Co3PdSi4 (R3, rhombohedral); PBE; near-Fermi-level density of states (DOS, window half-width ≈ 0.2 eV) 0.434 states/eV per atom; Voigt–Reuss–Hill shear modulus 83.04 GPa; Young's modulus (Voigt–Reuss–Hill average) 218.7 GPa; elastic stiffness constant C11 312.0 GPa; elastic stiffness constant C12 138.4 GPa; elastic stiffness constant C13 141.0 GPa